DFT results

Q: What does DFT (LDA) give for Al<sub>2</sub>InAs<sub>3</sub> in P3m1, trigonal (remark: without LO-TO splitting)?
A: The top zone-centre optical mode is 370 cm^-1.

Q: What does optB88-vdW give for TlSe-type InTlS<sub>2</sub> (remark: without LO-TO splitting)?
A: The top zone-centre optical mode is 318 cm^-1.

Q: What does DFT (PBE) give for HAuO<sub>2</sub> in Pmn2<sub>1</sub>, orthorhombic (remark: without LO-TO splitting)?
A: The top zone-centre optical mode is 1728 cm^-1.

Q: What does DFT (PBE) give for NbTaLi<sub>2</sub>S<sub>6</sub> in R3, rhombohedral ((0001)-plane biaxial strain: +2%) (remark: without LO-TO splitting)?
A: The top zone-centre optical mode is 437 cm^-1.

Task: estimate the SevenNet-0 (machine-learned potential) result for TiSnPb<sub>2</sub>O<sub>6</sub> in P4/mmm, tetragonal (remark: without LO-TO splitting).
Answer: top zone-centre optical mode 715 cm^-1

Task: estimate the PET-OMat-S (machine-learned potential) result for BiNi<sub>2</sub>Y<sub>2</sub>Sb in R3m, rhombohedral (remark: without LO-TO splitting).
Answer: top zone-centre optical mode 191 cm^-1

Q: What does EAM (force field) give for Ni<sub>9</sub>PtFe<sub>2</sub> in P4/mmm, tetragonal (remark: without LO-TO splitting)?
A: The top zone-centre optical mode is 309 cm^-1.

Task: estimate the PET-OMAD-S (machine-learned potential) result for Nb<sub>7</sub>ZrN<sub>8</sub> in Pmmm, orthorhombic (remark: without LO-TO splitting).
Answer: top zone-centre optical mode 613 cm^-1